Calculated properties

## amorphous Al2O3 with 7.2 OH/nm², reaction [C3H7O]* + MoCl5 → Cl* + [C3H7O]MoCl4 at a full inhibitor layer of isopropanol (bound by iPrOH + OH* → C3H7O* + H2O; 3.6 per nm²), less one molecule per cell,, A = 1.11 nm² per cell
r2SCAN+rVV10 results
remark: not checked against measurements; an unconfirmed saddle; one patch of a glass that a learned potential made; the slab has a lower form
transition-state energy relative to the separated reactants: -0.87 eV
surface reaction barrier starting from the adsorbed state: 0.14 eV

## pristine Co(0001), reaction MoO2Cl2 → MoO2Cl* + Cl* at a full inhibitor layer of acetylacetone (enol) (bound by Hacac → C5H7O2* + ½ H2; 2.7 per nm²), A = 1.47 nm² per cell
rev-vdW-DF2//r2SCAN+rVV10 results
remark: not checked against measurements; the top may be a constrained point on the way into the layer
transition-state energy relative to the separated reactants: 0.04 eV

## bare Cu(111), reaction HfCp(NMe2)3 → C11H22HfN3* + H* (by C-H scission; HfCp(NMe2)3 = (cyclopentadienyl)tris(dimethylamido)hafnium) at a full inhibitor layer of 1-hexyne (bound by BuCCH → C6H9* + ½ H2; 6.1 per nm²), less one molecule per cell,, 1.48 nm² cell
rev-vdW-DF2//r2SCAN+rVV10 results
remark: not checked against measurements; a surface atom is drawn up, over an unknown barrier; from a constrained structure, not a true saddle
transition-state energy relative to the separated reactants: 2.72 eV
surface reaction barrier starting from the adsorbed state: 3.33 eV
shift of the transition-state energy by the inhibitor, inhibited less uninhibited surface, each at its best site: 3.07 eV

## amorphous SiO2 with 4.1 OH/nm², reaction [C4H12NSi]* + Ru(C6H6)(chd) → [C4H12NSi]Ru(C6H6)* + chd (Ru(C6H6)(chd) = (benzene)(1,3-cyclohexadiene)ruthenium) at a full inhibitor layer of bis(dimethylamino)dimethylsilane (bound by SiMe2(NMe2)2 + H* → SiC4H12N* + C2H7N; 2.1 per nm²), less one molecule per cell,, A = 1.45 nm² per cell
HSE06-D3(BJ)//r2SCAN+rVV10 results
remark: not checked against measurements; a spectator ligand has slipped on or left its metal; an unconfirmed saddle; one patch of a glass that a learned potential made; the reference layer relaxed to a lower form; the slab has a lower form
transition-state energy relative to the separated reactants: 1.99 eV
surface reaction barrier starting from the adsorbed state: 2.89 eV

## pristine Mo(110), reaction MoO2(acac)2 → C10H13MoO6* + H* (by C-H scission; MoO2(acac)2 = bis(acetylacetonato)dioxomolybdenum) at a full inhibitor layer of bis(dimethylamino)dimethylsilane (bound by SiMe2(NMe2)2 → SiC6H17N2* + ½ H2; 2.0 per nm²), A = 1.54 nm² per cell
r2SCAN+rVV10 results
remark: not checked against measurements; the inhibitors move aside, over an unknown barrier
transition-state energy relative to the separated reactants: -0.18 eV
shift of the transition-state energy by the inhibitor, inhibited less uninhibited surface, each at its best site: 6.35 eV

## amorphous Si3N4 terminated with 4.3 F atoms and 4.3 NH groups per nm², etch step (*N)2SiF2 + HF(g) + NH3(g) → (*N)SiF3 + *NH + NH3(g) (HF breaking the Si-N back bond, with NH3 as the proton's relay; once the site has reacted with 1 HF), cleavage of the 1.72 Å bond of the Si initially coordinated by F at 1.58 and 1.58 Å and N at 1.72 and 1.74 Å, cell area 1.16 nm²
HSE06-D3(BJ)//r2SCAN+rVV10 results
remark: r2SCAN+rVV10 missed its lab check on barriers; a higher saddle may lie on the way; its edge-sharing tetrahedra may be unusually reactive; one patch of a glass that a learned potential made; one site of one small amorphous model; the surface is metastable, as it has a lower form
transition-state energy relative to the separated reactants: -0.35 eV
reverse barrier height measured from the adsorbed product state: 1.00 eV

## bare TiN(100) surface, reaction MoCl5 → MoCl4* + Cl* at a full inhibitor layer of bis(dimethylamino)dimethylsilane (bound by SiMe2(NMe2)2 → SiC4H12N* + C2H6N*; 1.1 per nm²), less one molecule per cell,, A = 1.78 nm² per cell
r2SCAN+rVV10 results
remark: not checked against measurements
transition-state energy relative to the separated reactants: -5.95 eV
surface reaction barrier starting from the adsorbed state: 0.87 eV
shift of the transition-state energy by the inhibitor, inhibited less uninhibited surface, each at its best site: -0.32 eV
reaction energy with the products still adsorbed, referenced to the separated reactants: -7.03 eV

## clean NiSi(010) facet (space group No. 62 in the Pnma setting, shortest lattice vector b), reaction HfCl4 → HfCl3* + Cl* at a full inhibitor layer of butanethiol (bound by BuSH → C4H9S* + H*; 4.4 per nm²), A = 1.13 nm² per cell
r2SCAN+rVV10 results
remark: not checked against measurements; from a constrained structure, not a true saddle; the slab has a lower form
transition-state energy relative to the separated reactants: 0.19 eV
surface reaction barrier starting from the adsorbed state: 0.81 eV
shift of the transition-state energy by the inhibitor, inhibited less uninhibited surface, each at its best site: 1.93 eV

## amorphous Ta2O5 with 4.7 OH per nm², reaction [C2H5O]* + Ru(tmm)(CO)3 → [C2H5O]Ru(tmm)(CO)2* + CO (Ru(tmm)(CO)3 = tricarbonyl(trimethylenemethane)ruthenium) at a full inhibitor layer of ethanol (bound by EtOH + OH* → C2H5O* + H2O; 4.7 per nm²), less one molecule per cell,, 1.27 nm² cell
rev-vdW-DF2//r2SCAN+rVV10 results
remark: not checked against measurements; an unconfirmed saddle; one patch of a glass that a learned potential made; the slab has a lower form
transition-state energy relative to the separated reactants: 1.40 eV
surface reaction barrier starting from the adsorbed state: 1.94 eV

## hydrogenated amorphous silicon, with 10% H (modelled as H12Si108), reaction Si-Si + H2 → Si-H + H-Si of one molecule with one Si-Si bond, at one 2.44 Å bond picked as typical, with the attacked Si bonded to 4 Si, and the leaving Si to 4 Si at angles of 99°, 107° and 132° to the bond
PBE0-D3(BJ) on r2SCAN+rVV10 geometries results
remark: barely checked against measurements; a learned potential made the glass; other bonds change too; some cells of the glass have a lower form; probably about 0.2 eV too low, to judge by coupled cluster on molecules; the highest of 4 saddles
transition-state energy relative to the gas-phase molecule and pristine glass: 2.44 eV

## amorphous TiO2 with 4.1 OH/nm², reaction [C5H7O2]* + MoCl5 → Cl* + [C5H7O2]MoCl4* at a full inhibitor layer of acetylacetone (enol) (bound by Hacac + OH* → C5H7O2* + H2O; 2.0 per nm²), A = 1.46 nm² per cell
HSE06-D3(BJ)//r2SCAN+rVV10 results
remark: not checked against measurements; from a constrained structure, not a true saddle; one patch of a glass that a learned potential made; the constraint may raise the top
transition-state energy relative to the separated reactants: -0.71 eV
surface reaction barrier starting from the adsorbed state: 0.42 eV

## OSG network (SiCOH) of composition Si30C10O55H30 with a third as many CH3 groups as silicon atoms, reaction Si-O + HF → Si-F + H-O of one molecule with one Si-O bond, one site picked for a low-lying TS, d(Si–O) = 1.64 Å, ∠Si–O–Si = 124°, attacked Si bound to 3 O + 1 C, leaving O to 2 Si
r2SCAN+rVV10 results
remark: barely checked against measurements; the glass is a bond-switching model; probably about 0.2 eV too low, to judge by coupled cluster on molecules
transition-state energy relative to the gas-phase molecule and pristine glass: 0.51 eV
transition-state energy above the molecule's lowest state beside the bond: 0.93 eV

## amorphous TiSi2O6, reaction Ti-O + H2O → Ti-OH + H-O of one molecule with one Ti-O bond, at one 1.79 Å bond picked as typical, with the attacked Ti bonded to 4 O, and the leaving O to 1 Si and 1 Ti at an angle of 165° to the bond
r2SCAN on r2SCAN+rVV10 geometries results
remark: barely checked against measurements; a learned potential made the glass; other bonds change too; probably about 0.2 eV too low, to judge by coupled cluster on molecules; the search is unsure in glasses with a metal; the attacked bond doesn't fully break; counted from a lower form of the glass
transition-state energy relative to the gas-phase molecule and pristine glass: 0.60 eV

## pristine W(110), reaction Mo(CO)6 → Mo(CO)5* + CO* at a full inhibitor layer of butyltrihydroxysilane (bound by Si(nBu)(OH)3 → SiC4H11O3* + ½ H2; 5.4 per nm²), less one molecule per cell,, A = 1.48 nm² per cell
r2SCAN+rVV10 results
remark: not checked against measurements; from a constrained structure, not a true saddle; the inhibitors move aside, over an unknown barrier; the reference layer relaxed to a lower form
transition-state energy relative to the separated reactants: 1.04 eV
surface reaction barrier starting from the adsorbed state: 1.63 eV
shift of the transition-state energy by the inhibitor, inhibited less uninhibited surface, each at its best site: 6.64 eV

## amorphous SiO2 with one OH group to six Si (modelled as Si36O75H6), reaction Si-O + NH3 → Si-NH2 + H-O of one molecule with one Si-O bond, lowest found in a search over such bonds
r2SCAN on r2SCAN+rVV10 geometries results
remark: barely checked against measurements; the glass is a bond-switching model; probably about 0.2 eV too low, to judge by coupled cluster on molecules
transition-state energy relative to the gas-phase molecule and pristine glass: 0.45 eV

## LaAlO3 in the amorphous state, reaction La-O + NH3 → La-NH2 + H-O of one molecule with one La-O bond, at one 2.37 Å bond picked for a low product, with the attacked La bonded to 6 O, and the leaving O to 4 La at angles of 96°, 115° and 138° to the bond
r2SCAN+rVV10 results
remark: barely checked against measurements; a learned potential made the glass; other bonds change too; probably about 0.2 eV too low, to judge by coupled cluster on molecules; the search is unsure in glasses with a metal; the attacked bond doesn't fully break
transition-state energy relative to the gas-phase molecule and pristine glass: 0.87 eV